InAl3P3Sb (Pm) by hybrid DFT (HSE06) → mean atomic volume 23.7 Å^3/atom
YPd3AuB (P-31m), B_{i} (q = 0) center, supercell size: 36 atoms, reference: pure elements by BEEF-vdW (remark: doubtful: it includes the strain energy of another functional's geometry) → E_f 2.16 eV
Zr6SiSb2 (P31m), neutral Sb-on-Zr antisite (11-fold site), 27-atom cell by HSEsol (remark: doubtful: the average over energy may be far from the value at the Fermi level itself, and can even change the other way) → D(E) averaged from about 0.4 eV below to about 0.4 eV above EF 0.381 states/eV per atom
Cs4Cl3F (Pm-3m) by DFT (PBEsol) → E_f -2.13 eV atom⁻¹